Computed values

* N_O near the a-Al2O3/a-InGaZnO4 interface, 0.4 Å into the amorphous Al2O3 from interface 2, at a site bonded to 2 Al + 2 In, Fermi level at the VBM of amorphous InGaZnO4, against N2 molecules and O2 molecules: r2SCAN (remark: one site in one model; includes a wider rearrangement of the stack; an unsure charge correction; not checked against measurements) formation energy (charge +5) 0.91 eV, formation energy (charge +4) 1.25 eV
* amorphous Ga-Zn-O with Ga:Zn = 1:1, Ga atom (with a share of the trapped electrons; neighbours O at 1.93, 1.93 and 1.96 Å; nearest metal Zn at 2.38 Å; 4.32 Å from the defect) at interstitial H (charge -1; as a hydroxyl; nearest metals Ga at 2.3 Å, Zn at 2.4 Å, Zn at 2.6 Å, Zn at 2.7 Å and Zn at 2.9 Å): r2SCAN (remark: a learned potential made the glass; metals trap two of the electrons) gain of s electrons in the atom's sphere (relative to the same atom without the defect) 0.16
* amorphous form of In2O3, O atom (bonded to 3 In; 3.15 Å from the defect) at interstitial H (charge -1; as a hydroxyl; nearest metals In at 2.6 Å, In at 2.7 Å, In at 2.8 Å, In at 2.8 Å and In at 2.9 Å): HSE06 on r2SCAN geometries (remark: such values missed their lab check; a learned potential made the glass; metals trap two of the electrons, and in HSE06 such forms are almost never as stable as charge +1; includes a lasting rearrangement of the glass; the sign means little, as η is near 1) quadrupole coupling C_Q of ¹⁷O -4.17 MHz
* Mo3Si (Pm-3n), Cr3Si structure, under uniaxial tensile stress along [100]: r2SCAN volume change (at 15% tensile strain) 8.7 %, volume change (at 17.5% tensile strain) 10.0 %
* H2O* → OH* + H* on Si-terminated PtSi(011) (b < a < c) with 15.8 Si nm⁻² preadsorbed, 1.58 nm² surface supercell: harmonic transition-state theory on rev-vdW-DF2 (remark: this method missed its lab check on clean surfaces' barriers; the surface itself rearranges; the search may have missed a lower arrangement of the layer) log10 of the forward rate constant in s⁻¹ (200 °C) 12.5, log10 of the forward rate constant in s⁻¹ (300 °C) 12.5, log10 of the forward rate constant in s⁻¹ (400 °C) 12.5, log10 of the reaction probability per collision from the gas (300 °C) -1.1
* A-La2O3, bismuth-on-lanthanum substitution, net magnetization 0 μB (q = 0), 1 μB (q = -1), metastable geometry for q = 0: r2SCAN (remark: one charge is never the lowest (negative U)) mass-weighted displacement ΔQ between the charge states (0/-1) 4.86 amu^½ Å, largest displacement of an atom between the charge states (0/-1) 0.28 Å
* H3PO4-mediated aqueous Si-O bond scission in Si(CH2CH2CF3)(CH3)2-OSiH3, modelling a silylated oxide or a low-k film, 3 additional explicit water molecules, 1 M etchant, direct pathway without adduct formation: LC-ωPBE-D3(BJ)/SMD//B3LYP-D4 (remark: this method missed its lab check; the change with temperature is unreliable) log10 of the Eyring rate per bond in s⁻¹ (80 °C, 1 mol/L of etchant) -4.3, log10 of the Eyring rate per bond in s⁻¹ (160 °C, 1 mol/L of etchant) -3.2
* monoclinic HfO2 (P21/c), tin–sulfur complex (Sn_Hf–S_O), most stable geometry for each charge state: HSE06 (remark: not checked against measurements) relaxation volume (charge +2, Fermi level at the valence band top) 6.6 Å³, relaxation volume (charge +2, Fermi level at the conduction band bottom) 6.7 Å³, slope of the formation energy with tensile biaxial strain in the (001) plane (charge +2, Fermi level at the valence band top) -163 meV/%, slope of the formation energy with tensile strain under uniaxial stress along [100] (charge +2, Fermi level at the valence band top) 3 meV/%
* reaction Ru(Me-amd)2(CO)2* → Ru(CH3NC(CH3)NCH2)(Me-amd)(CO)2* + H* on Al-terminated RuAl(100) precovered with 1.9 CH3CH(CH2)CH3 per nm², 1.61 nm² cell, Me-amd: N,N'-dimethylacetamidinate: harmonic transition-state theory on r2SCAN+rVV10//rev-vdW-DF2 (remark: the same calculation in rev-vdW-DF2 missed its lab check on clean surfaces' barriers; may be too fast, as any rise to the separated fragments isn't counted) log10 of the forward rate constant in s⁻¹ (200 °C) 1.0, log10 of the forward rate constant in s⁻¹ (300 °C) 3.0, log10 of the forward rate constant in s⁻¹ (400 °C) 4.4
* gas-phase formation of SiH3F and AlH2F from SiH2F2 and AlH3 via ligand exchange: PBE0-D3(BJ)//ωB97X-D3(BJ) (remark: not checked against measurements) activation enthalpy at 298 K (from separated reactants, singlet path) -18.2 kJ/mol
* hydroxylated α-cristobalite SiO2(101) (single silanols, 4.9 OH/nm²), reaction O-SiH(OH)2* + H2O → O-Si(OH)3* + H2 (co-reactant's ligand exchange; following O-H* + SiH(NMe2)3 → O-SiH(NMe2)2* + HNMe2 and then O-SiH(NMe2)2* + H2O → O-SiH(NMe2)(OH)* + HNMe2 and then O-SiH(NMe2)(OH)* + H2O → O-SiH(OH)2* + HNMe2; the grafted Si is bonded to one O of the surface), 1.63 nm² surface cell: transition-state theory on r2SCAN+rVV10 (remark: this method missed its lab check on barriers; a higher saddle may lie on the way) log10 of the rate constant of crossing the barrier in s⁻¹ (from the adsorbed state, 300 °C) -1.3, log10 of the rate constant of crossing the barrier in s⁻¹ (from the adsorbed state, 400 °C) 0.7
* second transition state in the aqueous oxidation of the Si-Si bond of Si(NH2)3-SiH3 (a cluster model of silicon-rich nitride) by peracetic acid, 3 further explicit waters, etchant at 1 mol/L, multistep oxidation; at this point: 2 Si-O bonds form, Si-Si breaks and O-O breaks: B3LYP-D4/C-PCM Si-Si distance (bond to the leaving group) 2.446 Å, magnitude of the imaginary frequency 457 cm-1, Si-O distance (forming bond) 2.866 Å, angle between the forming bond and the bond to the leaving group 100 degrees
* amorphous In-Zn-O with In:Zn = 1:2, O atom (bonded to 2 In and 2 Zn; 2.75 Å from the defect) at interstitial H (charge -1; as H on metal; nearest metals In at 1.9 Å, In at 2.0 Å, Zn at 2.8 Å, In at 2.9 Å and Zn at 3.1 Å): r2SCAN (remark: such values missed their lab check; a learned potential made the glass; usually not the lowest form at this charge) quadrupole coupling C_Q of ¹⁷O -2.93 MHz, field-gradient asymmetry η 0.87
* ZrSi2 (Cmcm), cleavage fracture on (001) planes, C49 phase (c < a < b setting), cleaved across a 1.83 Å interplanar gap, mixed Zr-Si termination on both faces: r2SCAN traction (at a rigid opening of 1.05 Å) 16.4 GPa, traction (at a rigid opening of 1.4 Å) 8.46 GPa, traction (at a rigid opening of 1.9 Å) 4.14 GPa, traction (at a rigid opening of 2.6 Å) 2.03 GPa, traction (at a rigid opening of 3.6 Å) 0.75 GPa
* InAlP2 (P-4m2), tantalum-on-indium substitution: HSE06 (remark: spin-orbit coupling matters here, and is left out; less sure for a partly filled d or f shell) transition level above valence band (+2/+1) 0.43 eV, transition level below conduction band (+2/+1) 1.84 eV, transition level above valence band (+1/0) 1.17 eV, transition level below conduction band (+1/0) 1.09 eV
* beta-Ga2O3, lead-on-gallium substitution, octahedrally coordinated Ga site, q = +1: r2SCAN + T-matrix (remark: not checked against measurements; the defect's scattering is probably a little low; a charged defect's resonance can depend on the cell's size) lowest resonant phonon-scattering frequency (sharp or broad, from the scattering phase shifts) 2.3 THz